a 4-atom Co cluster on α-cristobalite SiO2(101) with 4.9 single silanols per nm², lowest form found, unreacted with the surface by rev-vdW-DF2 (remark: the same calculation in r2SCAN+rVV10 missed its lab check; rests on an intact structure that is metastable against reacting with the surface) → binding energy per atom against isolated adatoms (positive if bound) 1.90 eV, energy per atom relative to the bulk metal 2.63 eV, binding energy per atom against free atoms (positive if bound) 2.54 eV, energy to split into adsorbed clusters of 2 and 2 atoms 2.57 eV
2H-WS2, V_W–H_i pair, 2H polytype, at the measured lattice, charge -1, Cs symmetry, local vibrational mode: the 3rd highest of 3, a bend or wag of H across its bond to S by r²SCAN (remark: the ground state's spin is unsure) → isotope shift of the harmonic wavenumber (D in place of the defect's H) -186.1 cm-1, harmonic H/D wavenumber ratio (D in place of the defect's H) 1.373, isotope shift of the harmonic wavenumber (³⁴S in place of ³²S at an S 1.35 Å from the defect's H) -0.8 cm-1
(001) SnF4, reaction Sn* + 4 F* + 3 SiI4(g) → Sn vacancy + SnFI3(g) + 3 SiFI3(g) at a top Sn atom (originally bonded to 6 F), 1.65 nm² cell by r2SCAN+rVV10 (remark: this method missed its lab check on which materials etch) → overall reaction energy per atom removed 0.88 eV
Ge(111) saturated with one H on every outermost Ge atom, reaction Ge-H* + InMe3 → Ge-InMe2* + CH4 (ligand exchange on a hydrogen-ended surface), 1.25 nm² cell by ωB97M-V//r2SCAN+rVV10 with a CCSD(T) cluster correction (remark: not checked against measurements) → activation barrier (from the adsorbed state) 1.14 eV, transition-state energy (relative to the separated reactants) 0.68 eV, reverse barrier (from the adsorbed products) 2.32 eV, overall barrier (largest rise from any state to a later one, desorption included) 1.14 eV
the reaction cyclo[C(CH3)(SiCl3)CHCHCHCH]* → (MeCp)* + SiCl3* on Si-terminated HfSi(210) (axes b < c < a) by optB88-vdW//rev-vdW-DF2 (remark: the same calculation in rev-vdW-DF2 missed its lab check) → activation barrier from the adsorbed reactant 0.88 eV, energy of the transition state relative to the gas-phase reactant -0.33 eV
adsorbate-free Mo(110), O atom (bonded to C, and to Mo of the surface) of intact adsorbed Cr(CO)6, coverage 0.89 per nm² by RPBE ΔSCF on r2SCAN+rVV10 geometries (remark: its lab check passed, but had no case like this) → core-level O 1s binding energy (from the Fermi level, calibrated to one measured line) 530.58 eV
initially clean Au(100) after adsorption of 8.9 Cl atoms per nm², 1.34 nm² cell by r2SCAN+rVV10 (remark: a rebuilt layer, which a real surface needn't reach) → mean Bader charge before the modification (lifted surface Au bonded to 4 Cl of the added atoms) -0.04 e, mean Bader charge after the modification (lifted surface Au bonded to 4 Cl of the added atoms) 0.85 e, mean length of the intact back bonds to Au before the modification (lifted surface Au bonded to 4 Cl of the added atoms) 2.898 Å, mean length of the intact back bonds to Au after the modification (lifted surface Au bonded to 4 Cl of the added atoms) 3.519 Å
RhCl3 adsorbate on Rh(100) by rev-vdW-DF2 (remark: a pose with a barely broken bond is lower; some starts fell apart, so it may be short-lived) → shortest bond from adsorbate Rh to surface Rh 2.46 Å, shortest bond from adsorbate Cl to surface Rh 2.42 Å, longest Rh-Cl bond length within the adsorbate 2.36 Å
O vacancy diffusing along the (100) twin boundary of m-ZrO2, charge +2 by PBEsol (remark: the same calculation in r2SCAN missed its lab check; no finite-size charge correction) → migration barrier (along [010]) 0.82 eV, migration barrier (along [001]) 0.69 eV, migration barrier in the easiest direction minus the bulk's 0.01 eV
Co (P63/mmc), free-standing 1.19 nm thick (0001) film, 6 atomic layers, with 9.6 O atoms/nm² adsorbed in an ordered layer on the top face, 300 K, current along [1-100] by r2SCAN on rescaled PBEsol geometries (remark: not checked against measurements) → ballistic conductance per width (Fermi level shifted by -0.2 eV) 12.5 G₀/nm, ballistic conductance per width (Fermi level shifted by -0.1 eV) 12.1 G₀/nm, ballistic conductance per width (Fermi level shifted by +0.1 eV) 13.3 G₀/nm, ballistic conductance per width (Fermi level shifted by +0.2 eV) 14.4 G₀/nm
heterostructure of monolayer GaSe on polar monolayer CuBiP2Se6, √3×√3 on 1×1 cells, rotated by 30°, the polar layer strained to fit, as the polar layer's dipole switches from away from GaSe to toward it by rev-vdW-DF2 (remark: not checked against measurements; sensitive to the choice of valence shells) → change in energy -0.35 meV/Å²
interstitial O near the interface of SiO2 on Si0.5Ge0.5(001) strained to Si, 3.7 Å into the amorphous SiO2 from interface 2, bonded to 1 O + 1 Si at charge 0, bonded to 2 Si at charge -2 by HSE06 (remark: one site in one model; its depth differs with its charge) → net spin moment (charge state -1) 1 μB, length of the O atom's shortest bond, to Si (charge state -1) 1.677 Å, intrinsic atomic orbital (IAO) charge of the O atom (charge state -1) -0.56 e, largest Hirshfeld spin of one atom, on O (charge state -1) 0.82 μB
amorphous ternary oxide containing gallium and zinc in a mole ratio of 1 to 2, O atom (bonded to 1 Ga and 3 Zn at 1.88 to 2.13 Å), defect-free, quenched sample 3 by LAK on r2SCAN geometries (remark: such values missed their lab check; a learned potential made the glass) → quadrupole coupling C_Q of ¹⁷O -2.90 MHz
h-BN (P63/mmc), Mg on B's site, net spin 2 μB at charge +1 and 1 μB at charge 0 by r²SCAN (remark: it has rearranged away from the named sites; the carrier changes its orbital on the way; from an extrapolated curve; such barriers missed their lab check, and real ones can be far lower) → classical capture barrier from the configuration-coordinate curves (hole capture at charge 0) 0.00 eV
the transition state of the gas-phase protolysis Ru(C2H5)Cp(CO)2 + HBr → Ru(C2H5)Br(CO)2 + CpH, singlet path by ωB97X-D3(BJ) → magnitude of the imaginary frequency 264 cm-1, total Hirshfeld charge on the first reactant's atoms 0.46 e
O-vacancy defect near the interface between SiO2 and Si(001), 0.1 Å into the Si from interface 1, total charge 0, reaction: Si-Si + HCl → Si-Cl + H-Si by HISS (remark: one path at one site in one model; not checked against measurements) → forward barrier 1.32 eV, reverse barrier 1.06 eV, reaction energy (final less initial state) 0.25 eV